{"formula": "Sc8CoSn2", "sg": "Immm", "xc": "r2SCAN meta-GGA", "Bader volume averaged over Sc sites [Å^3]": 15.2, "Bader volume averaged over Co sites [Å^3]": 36.0, "Bader volume averaged over Sn sites [Å^3]": 42.1}